{"compound": "Ca3Nb4O12F2", "space_group": "R-3m", "method": "r2SCAN", "E_f [eV/atom]": -3.2}
{"compound": "strontium aluminum antimonide (SrAlSb)", "space_group": "Pnma, #62", "method": "r2SCAN+rVV10", "reflectance at 450 nm [%]": 48, "reflectance at 550 nm [%]": 45, "reflectance at 633 nm [%]": 46, "reflectance at 650 nm [%]": 46}